When the Ga–S complex (Ga_As–S_As) in GaAs (charge +1, spin 1, about Cs symmetry, nucleus: S with 4 Ga at 2.44 to 2.50 Å, part of the defect, 4.03 Å from the atom with the most spin) is calculated with r2SCAN on HSE06 geometries (remark: the ground state is unsure; the isotropic part lacks core polarization), the isotropic hyperfine parameter a for ³³S is -0.34 MHz and the ³³S axial hyperfine coupling constant b (where A∥ = a + 2b) is 0.24 MHz.
We ran one-shot HSE06 on r2SCAN+rVV10 orbitals and geometries on a free-standing (100) slab of antipolar orthorhombic (Pbca) HfO2 with 6 cation layers (indexed on a 10.0 × 5.2 × 5.0 Å cell, with 2 NH3 taken up on each face per 26 Å² cell) (remark: not checked against measurements) and found that its surface energy γ (mean of both faces, relative to the crystal and free NH3 at 0 K) is 0.65 J/m2 and its E_rel w.r.t. monoclinic P21/c bulk and NH3(g) at 0 K is 234.1 meV per cation.
When a Ru interstitial in Ru2Si in Pnma is calculated with PBEsol (remark: the same calculation in r2SCAN missed its lab check on diffusion in compounds; its lowest form is Ru on Si's site plus Si interstitial; the path runs obliquely to this direction), the migration barrier along c is 1.19 eV, the activation enthalpy for diffusion parallel to c, ΔHf + ΔHm, at stoichiometry and 300 °C is 4.82 eV and the migration energy along c, referenced to the lowest-energy metastable state on the migration path is 0.28 eV.
When an F atom (bonded to In of the surface) of the adsorbed product of the step WF6 → WF5* + F* on bare InP(110) (coverage 0.68 per nm²) is calculated with r2SCAN+rVV10 (remark: the product may have lower forms), the adsorbate–surface F–In bond length is 1.97 Å and the vertical distance above the highest heavy atom of the adsorbate-free surface is 1.2 Å.
We ran optB88-vdW//rev-vdW-DF2 on the reaction Rh(PF3)* → Rh* + PF3* on Al/Rh-terminated RhAl(110) precovered with 7.9 P per nm² (1.01 nm² cell) (remark: the same calculation in rev-vdW-DF2 missed its lab check on clean surfaces' barriers; the layer has a lower arrangement that the search missed; the surface itself rearranges; counts from the reactant's rearranged layer; the top may be too high, as its layer is in a higher form than the reactant's; the search may have missed a lower arrangement of the layer; the barrier may be too low, as DFT didn't follow the whole path; it binds differently on the clean surface) and found that its TS energy shift, covered minus clean surface, gas-referenced is -0.46 eV.
We ran r2SCAN molecular dynamics on one impact of a neutral 35 eV Ar atom on 1L-WSe2 (incident along the normal, on a line that passes 0.51 Å from Se at the top and 1.48 Å from W 1.7 Å below the top, slab at 0 K, depths below the host's highest atom, negative above it) (remark: one trajectory, not a mean) and found that its depth of the incident particle at 45.1 fs is -1.43 Å, its depth of the incident particle at 55.9 fs is -1.90 Å, its depth of the incident particle at 66.1 fs is -2.46 Å, its depth of the incident particle at 75.8 fs is -3.03 Å and its depth of the incident particle at 85.5 fs is -3.60 Å.
We ran HSE06 on P-site Se in ordered Ga0.75Al0.25P in P-43m (an ordered alloy, with the pure elements as reservoirs) (remark: not checked against measurements) and found that its defect formation enthalpy with the Fermi energy at midgap is -0.03 eV, its stable charge state q at midgap EF is 1 e, its formation energy E_f of the defect with charge +1 for a Fermi level at the top of the valence band is -1.17 eV and its formation energy E_f of the defect with charge 0 for a Fermi level at the top of the valence band is 0.97 eV.
When Cr diffusion via vacancies in V2N in P-31m (on V's site, paired with a vacancy of V) is calculated with optB86b-vdW on r2SCAN geometries, the magnetic moment of Cr in the lowest-energy state is 0 Bohr magnetons.
We ran ωB97M-V/SMD//B3LYP-D4 on the reaction Si(OH)3-Si(SiH3)3 + HF2⁻ (Si-Si cleavage, aqueous, Si cluster model) (3 further explicit waters, etchant at 1 mol/L, associative path) (remark: this method missed its lab check) and found that its ΔG‡ component at 25 °C from the electronic energy in vacuum is -90.3 kJ mol⁻¹, its ΔΔG‡_solv (continuum model, 25 °C) is 60.0 kJ mol⁻¹, its ZPE correction to the activation free energy at 25 °C is 14.7 kJ mol⁻¹, its thermal enthalpy term in the activation free energy at 25 °C is -1.1 kJ mol⁻¹ and its entropic contribution (−TΔS‡) to the Gibbs free energy of activation at 25 °C is 58.6 kJ mol⁻¹.
We ran rev-vdW-DF2 on the band of the Si-O stretch of OH bonded to Si (mixed with the motion of the slab's own bonds; the 2nd highest in wavenumber of 3 such; 2 modes per cell) at the reacting site after the step O-H* + HfCl4 → O-HfCl3* + HCl on amorphous SiO2 surface model (OH coverage = 4.1 nm⁻²) (1.5 nm² cell) (remark: such values missed their lab check in r2SCAN+rVV10; one small patch, and a learned potential made the glass; the product may have lower forms) and found that its intensity-weighted band center in the harmonic approximation is 944 cm-1.
We ran harmonic transition-state theory on optB88-vdW//rev-vdW-DF2 on *Ir(CH2CHCH2)3 → *Ir(CH2CHCH2)2(CH2CHCH) + *H on CO*-precovered Ir(111), 5.6 CO* nm⁻² (1.61 nm² cell) (remark: the same calculation in rev-vdW-DF2 missed its lab check on clean surfaces' barriers; the barrier may be too high, as the path starts above the reactants' lowest state; any barrier to entering the layer is left out; may be too fast, as any rise to the separated fragments isn't counted) and found that its log10 of the unblocked reaction probability per gas-surface encounter at 300 °C (no blocking by the layer) is -0.3.
We ran r2SCAN on Sb substituting for Si at the coincidence CoSi2–w-AlN interface (Si-terminated CoSi2(111), N-terminated AlN(000-1)) (substituting on the most compressed Si site, one solute atom per 1.10 nm², matched at 9:13 surface cells, rotated by 13.9°, AlN strained by 0.7% and 0.7%) (remark: not checked against measurements; an idealized interface, with no sites tried inside the AlN) and found that its E_seg relative to a substitutional site in bulk CoSi2 (negative if bound) is 0.67 eV.
When the gas-phase proton-transfer reaction Al(CH3)2Cl + HBr → Al(CH3)2Br + HCl is calculated with CCSD(T)//ωB97X-D3(BJ), the H(products) − H(reactants) at 298 K is 0.2 kJ mol⁻¹.
When the B–N complex (B_C–N_C) in C in Fd-3m (charge -1, spin 1/2, about Cs symmetry, nucleus: C with 3 C at 1.48 Å, with the most spin) is calculated with HSE06, the isotropic ¹³C hyperfine coupling constant is 201 MHz, the anisotropic ¹³C HFC A_aniso (A∥ = A_iso + 2A_aniso) is 62.0 MHz, the atomic spin population (Voronoi partitioning) is 0.524 electrons, the spin-up minus spin-down s occupation in the atom's PAW sphere is 0.038 electrons and the spin-up minus spin-down p occupation in the atom's PAW sphere is 0.339 electrons.
We ran harmonic transition-state theory on rev-vdW-DF2 on the reaction Al(CH3)2Cl* → Al(CH3)Cl* + CH3* on Al-terminated γ-TiAl(110) precovered with 6.6 I per nm² (1.37 nm² cell) (remark: this method missed its lab check on clean surfaces' barriers; the saddle has no imaginary mode on a rigid slab; the surface itself rearranges; the layer rearranges into a higher form than its reference, and a lower one may exist; may include a further rebuilding of the surface; may be too fast, as any rise to the separated fragments isn't counted) and found that its log10 of the unblocked reaction probability per gas-surface encounter at 300 °C (no blocking by the layer) is -17.4.
When the B–Sn complex (B_Ga–Sn_Ga) in GaN (charge +1, C1 symmetry, local vibrational mode: the 5th highest of 7, in a phonon gap) is calculated with r2SCAN (remark: its lab check passed, but had no case like this), the ¹¹B→¹⁰B isotope shift of the harmonic frequency for the defect's B atom is 4.6 cm-1.
When layered hexagonal (held flat) ZnS with Cd on 50% of the cation sites (stress-free, one quasi-random Zn24Cd24S48 cell) is calculated with HSE06 on r2SCAN+rVV10 geometries (remark: not checked against measurements), the ΔE relative to wurtzite is 265.9 meV per formula unit.
We ran HSE06 on Al-site Sn in ordered Ga0.875Al0.125As in F-43m (an ordered alloy) (remark: this method missed its lab check) and found that its highest thermodynamically stable charge state is 1 e and its minimum stable charge state is 0.00 e.
When Re on Si's site in 4H-SiC in P63mc (4H polytype, charge +1, spin 1, on the quasi-cubic site of Si, about C3v symmetry, nucleus: C with 3 Si at 1.89 to 1.91 Å and 1 Re at 1.97 Å, 1.97 Å from the atom with the most spin, mean of 3 alike) is calculated with HSE06, the ¹³C hyperfine tensor eigenvalue with the smallest absolute value is -11.2 MHz, the middle principal component of the carbon-13 HFC tensor (ordered by magnitude) is -12.3 MHz, the ¹³C hyperfine tensor eigenvalue with the largest absolute value is -14.9 MHz and the core-polarization contribution to the ¹³C isotropic hyperfine coupling constant is 0.08 MHz.
We ran r2SCAN on HSE06 geometries on the Ge–Ti complex (Ge_Al–Ti_Al) in AlN (charge +1, spin 1/2, about Cs symmetry, nucleus: Ti with 4 N at 1.95 to 2.11 Å, part of the defect and with the most spin) (remark: transition-metal guests' couplings missed their lab check; much of the isotropic part may be the PAW potential's error; the orbital term is left out, and may be large; in a test radical the isotropic part was over 25% off the all-electron value) and found that its ⁴⁷Ti isotropic hyperfine coupling constant is 23.3 MHz.
When a Ga atom (bonded to 4 O at 1.85 to 1.87 Å) in amorphous Ga2O3 (defect-free, quenched sample 6) is calculated with r2SCAN (remark: such values missed their lab check; a learned potential made the glass; the sign means little, as η is near 1), the ⁷¹Ga QCC (C_Q) is 18.1 MHz and the quadrupolar asymmetry is 0.99.
When a Zn atom (bonded to 4 O; 3.30 Å from the defect) at an O vacancy (charge 0; the missing O was bonded to 2 Ga and 2 Zn; nearest metals Ga at 1.5 Å, Ga at 1.6 Å, Zn at 2.5 Å, Zn at 2.8 Å and Zn at 3.3 Å) in amorphous In-Ga-Zn oxide (In:Ga:Zn = 1:1:4) is calculated with r2SCAN (remark: such values missed their lab check; a learned potential made the glass; includes a lasting rearrangement of the glass), the ⁶⁷Zn NQCC (C_Q) is -18.9 MHz and the quadrupolar asymmetry is 0.75.
We ran r2SCAN+rVV10 on the band of the bend of OH bonded to two Al and Mo (one mode per cell) at the reacting site before the step O-H* + (O)2MoF4* → (O)3MoF3* + HF (earlier: MoF6 binds at O-H and loses F as HF, then the grafted group loses F as HF to another O-H) on hydroxyl-terminated α-Al2O3(0001) (15.3 μ-OH/nm²) (1.4 nm² cell) (remark: less sure, as it couples to atoms that were held) and found that its fraction of the band's vibrational character from the assigned motion is 61 %.
We ran one-shot HSE06 on r2SCAN+rVV10 orbitals and geometries on an isolated slab with 6 metal-atom layers built from bulk P42/nmc ZrO2 in the (101) orientation (indexed on a 3.6 × 3.6 × 5.2 Å cell, bare, doped with 1 Y for Zr and 1 interstitial H per 45 Å² cell, dopants in the second cation layer) (remark: not checked against measurements) and found that its Y solution energy with bixbyite Y2O3 and H2O as sources and monoclinic ZrO2 as sink is -0.128 eV per Y.